{"formula": "BaPdSnSi2", "sg": "I4mm", "case": "neutral Si-on-Sn antisite, 25-atom cell, from the pure elements", "xc": "PET-OMat-S (machine-learned potential)", "ΔE_f [eV]": -0.02}
{"formula": "RbGaP", "sg": "C2/m, no. 12", "case": "(010) surface, slab thickness = 5.9 Å", "xc": "N12-SX", "calculated lowest direct band-gap energy E_dir [eV]": 1.024}
{"formula": "Ca2Cu4SiGe", "sg": "P-3m1, no. 164", "case": "Pd at the Cu position (next to 3 Cu and 3 Si), 1/16 substitution", "xc": "GGA-PBEsol", "substitution energy E_sub [eV]": -0.89}
{"formula": "reidite (ZrSiO4)", "sg": "I41/a", "case": "Be substituting for Si, 1 in 4", "xc": "GGA-PBEsol", "net spin magnetisation per cell [μ_B]": 2, "maximum site-projected spin moment [μ_B]": 0.285}
{"formula": "In4GaAlSb6", "sg": "Pmm2, no. 25", "case": "Mg at the In position (site 2 of 4), 1/8 substitution", "xc": "LDA", "remark": "doubtful: it includes the strain energy of another functional's geometry", "substitution energy E_sub [eV]": -0.51}
{"formula": "VSnS2Se2", "sg": "Pm, no. 6", "case": "Bi at the Sn position (next to 1 S and 5 Se), Bi doping level: 12.5%", "xc": "BEEF-vdW", "remark": "doubtful: the cells may differ in a second way, such as a distortion that only some of them made, so their differences needn't come from the stated change", "near-Fermi-level density of states (DOS, window half-width ≈ 0.4 eV) [states/eV per atom]": 0.485, "electron spin polarization in an energy window around E_F [%]": 43.56, "net spin magnetisation per cell [μ_B]": 5.829, "maximum site-projected spin moment [μ_B]": 1.296}
{"formula": "BaVNiAs2", "sg": "I-4m2", "case": "Cu substituting for Ni, 1 in 5", "xc": "PBEsol+DMFT", "largest local d moment surviving at long times in the paramagnet [μ_B]": 1.144, "largest instantaneous d-shell moment m_inst [μ_B]": 2.185}
{"formula": "Au3Cu2", "sg": "C2/m, no. 12", "case": "(001) surface, slab thickness = 13.4 Å", "xc": "vdW-DF-cx", "work function [eV]": 5.02}
{"formula": "Cr2AgS4", "sg": "I41/amd", "case": "neutral Ag interstitial, 28-atom cell, from the pure elements", "xc": "SevenNet-0 (machine-learned potential)", "ΔE_f [eV]": 1.06}
{"formula": "Zr2Co2Sn", "sg": "Cmmm, no. 65", "case": "(100) surface, slab thickness = 7.7 Å", "xc": "HSE", "work function [eV]": 3.89}
{"formula": "Cd2Zn4STe5", "sg": "P1, no. 1", "case": "Al at the Zn position (site 2 of 4), 1/8 substitution", "xc": "PET-OMAD-S (machine-learned potential)", "substitution energy E_sub [eV]": 0.39}
{"formula": "Pd2Pt2SiGe", "sg": "Imma", "xc": "SOGGA", "atomic volume [A^3/atom]": 15.0}
{"formula": "Sb2AsS2", "sg": "C2/m, no. 12", "case": "Fe at the Sb position (3-fold site), 1/12 substitution", "xc": "HSE06+D3(BJ)", "remark": "doubtful: the moment doesn't fit the electron count, so bands are partly filled on this k-mesh", "calculated largest energy gap near the Fermi level [eV]": 0.619, "calculated occupied-unoccupied gap [eV]": 0.000, "net spin magnetisation per cell [μ_B]": 3.5, "maximum site-projected spin moment [μ_B]": 3.361}
{"formula": "AuAg2Sn", "sg": "I-4m2", "case": "(100) surface, 4.3 Å film", "xc": "GGA-PBEsol", "surface energy γ [J m⁻²]": 0.85}
{"formula": "MgIn2", "sg": "Cm, no. 8", "xc": "WC", "near-Fermi-level density of states (DOS, window half-width ≈ 0.2 eV) [states/eV per atom]": 0.432}
{"formula": "SrSi2-type BaSi2", "case": "Cd at the Si position, Cd doping level: 6.25%", "xc": "HSE", "calculated occupied-unoccupied gap [eV]": 0.172}
{"formula": "Ca3Ag3AsSb2", "sg": "P-62m, no. 189", "case": "(10-10) surface, slab thickness = 6.3 Å", "xc": "PET-OMat-S (machine-learned potential)", "surface energy γ [J m⁻²]": 0.74}
{"formula": "FrMnBr3", "sg": "P63/mmc", "xc": "MS1", "remark": "not the ground state", "maximum site-projected spin moment [μ_B]": 4.499}
{"formula": "Ba3Ir4Ge16", "sg": "Fmmm, no. 69", "case": "Sr at the Ba position (18-fold site), 1/6 substitution", "xc": "PET-OMAD-S (machine-learned potential)", "substitution energy E_sub [eV]": 0.27}
{"formula": "YNiCuZn", "sg": "R3m", "xc": "HISS", "near-Fermi-level density of states (DOS, window half-width ≈ 0.4 eV) [states/eV per atom]": 0.423}
{"formula": "Sn2HfF8", "sg": "C2/m, no. 12", "case": "2D sheet, layer count 1", "xc": "r2SCAN+rVV10", "calculated energy band gap [eV]": 5.23}
{"formula": "Mn2ZnGa", "sg": "P4/mmm, no. 123", "case": "In at the Ga position, 1/8 substitution", "xc": "BEEF-vdW", "near-Fermi-level density of states (DOS, window half-width ≈ 0.4 eV) [states/eV per atom]": 0.630, "electron spin polarization in an energy window around E_F [%]": -42.00, "net spin magnetisation per cell [μ_B]": 45.83, "maximum site-projected spin moment [μ_B]": 2.940}
{"formula": "ordered ZnSe0.375Te0.625", "sg": "Cm, no. 8", "case": "Bi at the Te position (site 5 of 5), Bi doping level: 10%", "xc": "r²SCAN", "unit-cell parameter a [angstrom]": 28.74, "cell parameter along the b axis [angstrom]": 4.160, "lattice parameter c [angstrom]": 7.317, "doped-site bond distance d_avg, averaged over the 4 nearest neighbours [angstrom]": 2.656, "relative change in volume per atom [%]": 0.313}
{"formula": "Zr2Co2Al", "sg": "Immm, no. 71", "case": "(010) surface, slab thickness = 13.0 Å", "xc": "HISS", "calculated energy band gap [eV]": 0.00}